First-principles data

AgSnBi [I4mm]
functional: DFT-LDA
cell volume per atom: 24 Å3/atom

Y2MnFe3Ge4 [C222]
functional: DFT (PBEsol)
E_form: -0.5 eV atom⁻¹

CaZrN2 [I41/amd]
functional: RPA@r2SCAN
E_form: -1.5 eV atom⁻¹

HfVCr2N2 [Amm2]
functional: r2SCAN meta-GGA
remark: doubtful
net magnetization: 0.5 μB per atom